Calculated properties

harmonic transition-state theory on rev-vdW-DF2 predicts that the reaction Rh(cod)(Cp)* + H* → Rh(cod)* + CpH* on Rh(211) precovered with 11.2 H per nm² (1.78 nm² cell, cod: 1,5-cyclooctadiene) (remark: this method missed its lab check on clean surfaces' barriers; an adsorbate's ring lies on the surface, and has nearly left its metal; the barrier may be too high, as the path starts above the reactants' lowest state; the barrier may be too low, as DFT didn't follow the whole path; DFT didn't follow the whole path; may be too fast, as any rise to the separated fragments isn't counted) has a log10 of the forward rate constant in s⁻¹ (200 °C, per site at unit coverages) of -1.8, a log10 of the forward rate constant in s⁻¹ (300 °C, per site at unit coverages) of 0.8 and a log10 of the forward rate constant in s⁻¹ (400 °C, per site at unit coverages) of 2.5.